Computed values

H_i in a melt-quenched a-InGaZnO4 model, dT/dt = -270 K/ps during the quench, sample-averaged value
functional: HSE06 + transition-state theory with r²SCAN prefactors
remark: a learned potential made the glass; the activation energy is too high, to judge by measurements
log₁₀(D / cm² s⁻¹) at 100 °C for E_F = E_CBM, including trapping at q = -1: -19.1
log₁₀(D / cm² s⁻¹) at 200 °C for E_F = E_CBM, including trapping at q = -1: -15.3
log₁₀(D / cm² s⁻¹) at 300 °C for E_F = E_CBM, including trapping at q = -1: -12.9
log₁₀(D / cm² s⁻¹) at 400 °C for E_F = E_CBM, including trapping at q = -1: -11.2

oxygen vacancy in amorphous In–Ga–O (In:Ga = 1:5), N = 180 atoms, sample 8
functional: HSE06 + transition-state theory with r²SCAN prefactors
remark: a learned potential made the glass; not checked against measurements
lg(D / cm² s⁻¹) at 100 °C for q = +2: -21.4
lg(D / cm² s⁻¹) at 200 °C for q = +2: -17.2
lg(D / cm² s⁻¹) at 300 °C for q = +2: -14.4
lg(D / cm² s⁻¹) at 400 °C for q = +2: -12.5